{"formula": "Re_6 on ML 1T-PtSe2", "case": "lowest-energy flat-lying configuration", "xc": "r2SCAN+rVV10", "shortest Re-Re distance within the cluster [Å]": 2.25, "shortest distance to a surface Se atom [Å]": 2.40, "net Bader charge on the cluster [e]": 1.15, "net Hirshfeld spin moment on the cluster [μB]": 2.5, "adhesion energy against the free cluster frozen in this shape (positive if bound) [eV]": 6.97}
{"formula": "a 5-atom Re cluster on bare β-Si3N4(0001)", "case": "lowest heaped or upright form", "xc": "r2SCAN+rVV10", "remark": "the surface is metastable, as it has a lower form", "shortest Re-Re distance within the cluster [Å]": 2.21, "shortest distance to a surface N atom [Å]": 1.94, "net Bader charge on the cluster [e]": 1.63, "net Hirshfeld spin moment on the cluster [μB]": 2.9, "adhesion energy against the free cluster frozen in this shape (positive if bound) [eV]": 17.30}
{"formula": "Re cluster with 6 atoms on Rh(111)", "case": "lowest in energy among the heaped or upright isomers", "xc": "PBEsol", "shortest Re-Re distance within the cluster [Å]": 2.40, "shortest distance to a surface Rh atom [Å]": 2.42, "net Bader charge on the cluster [e]": 1.27, "net Hirshfeld spin moment on the cluster [μB]": 0.0, "adhesion energy against the free cluster frozen in this shape (positive if bound) [eV]": 17.92}
{"formula": "Re_3 cluster on the clean m-HfO2(-111) surface", "case": "lowest in energy among the heaped or upright isomers", "xc": "r2SCAN+rVV10", "shortest Re-Re distance within the cluster [Å]": 2.27, "shortest distance to a surface O atom [Å]": 2.11, "net Bader charge on the cluster [e]": 0.39, "net Hirshfeld spin moment on the cluster [μB]": 0.9, "adhesion energy against the free cluster frozen in this shape (positive if bound) [eV]": 6.51}